Computed values

We ran r²SCAN on KAgZn3S2O2 (Cm) (remark: doubtful: the cell and its end members may not have kept one structure) and found that its ΔH_mix relative to KAgZn3O4 (Cm) and KAgZn3S4 (Cm) is 67.90 meV per atom.